cotunnite-type SnCl2 [Pnma], started as P21/c
functional: vdW-DF-cx
total energy with respect to the Pnma structure: 0.04 meV/atom

hexagonal HfSe₂ [P6₃/mmc]
functional: WC
remark: doubtful: it includes the strain energy of another functional's geometry
total energy with respect to the Pnma structure: -6.35 meV/atom

tetragonal RuZrSi [P4/nmm]
functional: MACE-MPA-0 (machine-learned potential)
total energy with respect to the Pnma structure: 134.9 meV/atom

tetragonal CO₂ [P4₂/mnm]
functional: r²SCAN-L
remark: doubtful: it includes the strain energy of another functional's geometry
total energy with respect to the Pnma structure: -3.95 meV/atom

tetragonal FeLuSi [P4/nmm]
functional: HSE06
remark: doubtful: a missing or small moment may come from starting with too little spin, or none
total energy with respect to the Pnma structure: -131.5 meV/atom

cubic VS [F4̄3m]
functional: LDA (VWN)
remark: doubtful: it includes the strain energy of another functional's geometry
total energy with respect to the Pnma structure: 584.9 meV/atom

hexagonal IrGe [P6₃mc]
functional: RPA@r²SCAN
total energy with respect to the Pnma structure: 663.8 meV/atom

cubic HgCl₂ [Fm3̄m]
functional: HSE06+D3
remark: doubtful: two programs disagree under rev-vdW-DF2
total energy with respect to the Pnma structure: 280.8 meV/atom

hexagonal WN [P6₃mc]
functional: LDA (VWN)
remark: doubtful: it includes the strain energy of another functional's geometry
total energy with respect to the Pnma structure: 189.4 meV/atom

cubic HgO [F4̄3m]
functional: WC
remark: doubtful: it includes the strain energy of another functional's geometry
total energy with respect to the Pnma structure: 155.9 meV/atom

cubic OF₂ [Fm3̄m]
functional: LDA
remark: doubtful: it includes the strain energy of another functional's geometry
total energy with respect to the Pnma structure: 1210 meV/atom

hexagonal PdZrSi [P6̄2m]
functional: HSE06
remark: doubtful: it includes the strain energy of another functional's geometry
total energy with respect to the Pnma structure: 56.66 meV/atom

orthorhombic CoTa [Immm]
functional: LDA
remark: doubtful: it includes the strain energy of another functional's geometry
total energy with respect to the Pnma structure: 58.04 meV/atom

tetragonal CSe₂ [P4₂/mnm]
functional: mBEEF
remark: doubtful: it includes the strain energy of another functional's geometry
total energy with respect to the Pnma structure: 9.96 meV/atom

tetragonal PdPtSi [P4/nmm]
functional: LAK
remark: doubtful: it includes the strain energy of another functional's geometry
total energy with respect to the Pnma structure: 82.41 meV/atom

CaCd [Fd-3m]
functional: PET-MAD-S 1.6 (machine-learned potential)
total energy with respect to the Pnma structure: 82.88 meV/atom